Calculated properties

| formula | symmetry | system | theory | remark | result |
|---|---|---|---|---|---|
| monoclinic SnGe3Si9C | Cm | - | BEEF-vdW | - | density of states N(E) averaged over approximately E_F ± 0.4 eV 0.071 states/eV per atom |
| triclinic B4Te3SeS4 | P1 | - | HSE06+D3 | - | calculated E_g 1.67 eV |
| Hf3CuC | Cmcm | (110) surface, 9.5 Å film | HSE12 | - | calculated E_g 0.00 eV |
| rhombohedral ZnNiPdBa | R3m | - | r²SCAN | - | density of states N(E) averaged over approximately E_F ± 0.4 eV 0.529 states/eV per atom |
| tetragonal BiPd5Se | P4/mmm | Ge substitutional on Bi, substituted fraction x = 1/4 | mBEEF | - | density of states N(E) averaged over approximately E_F ± 0.4 eV 0.612 states/eV per atom |
| monoclinic AgKCsSb | P21/m | Si substitutional on Sb, substituted fraction x = 1/8 | B1WC | - | calculated largest E_g near the Fermi energy 1.261 eV; calculated HOMO-LUMO energy gap ΔE_HL 1.261 eV; net magnetic moment of the simulation cell (spin only) 1 Bohr magnetons; highest spin moment of any atom 0.172 Bohr magnetons |
| triclinic In2ZnCu2S5 | P1 | Si substitutional on In (site 1 of 2), substituted fraction x = 1/8 | PET-OMat-S (machine-learned potential) | - | substitution energy E_sub 0.70 eV |
| (111) fluorite-type NpH2 surface | - | slab thickness = 5.9 Å | CHGNet 0.3.0 (machine-learned potential) | not the ground state | specific surface energy 0.63 J m⁻² |
| (10-10) hexagonal Ga3RuCa2 surface | P63/mmc | slab thickness = 4.7 Å | HSE | - | density of states N(E) averaged over approximately E_F ± 0.2 eV 0.482 states/eV per atom |
| orthorhombic AlZn2Pt5 | Pbam | - | PET-OMat-S (machine-learned potential) | - | bulk modulus B_0 189 GPa |
| tetragonal HgMgSi2P4 | I-4 | Cd substitutional on Hg, substituted fraction x = 1/5 | r²SCAN | - | lattice parameter a 5.679 Å; lattice parameter c 10.42 Å; ⟨d⟩ from the doped site to its 4 NNs 2.571 Å; change in cell volume per atom 0.059 % |
| (11-20) rhombohedral TlLiKSb surface | R3m | slab thickness = 7.1 Å | GGA-PBEsol | - | ionization energy 3.45 eV |